DFT results

Crystal; Space group; Method; Result
AgHg2GaTe4; I-42m; r²SCAN+rVV10; "Ga 4p electron count per atom (filled states) 1.9; Te 5s electron count per atom (filled states) 1.8; occupied Te 5s band centre relative to the VBM -11.34 eV; Te 5p electron count per atom (filled states) 4.6; occupied Te 5p band centre relative to the VBM -2.61 eV"
La2YScS6; P21/c; r²SCAN shifted to the HSE06 gap; "RI (long-wavelength limit) 2.49; high-frequency dielectric constant ε_∞ 6.20; index of refraction n for 589 nm light 2.64; optical birefringence (λ → ∞) 0.058; double refraction for 589 nm light 0.073; V_d 12"
Li2BaGeSe2S2; C2; DFT (r2SCAN); "energy above the convex hull 5 meV/atom; cohesive energy E_c 3.90 eV atom⁻¹; crystallographic density D_x 3.82 g/cm³"
GaPOS3; P1; DFT (r2SCAN); "C44 31.0 GPa; C55 35.4 GPa; C66 16.8 GPa; C14 -2.9 GPa; C15 -10.3 GPa; C16 0.4 GPa"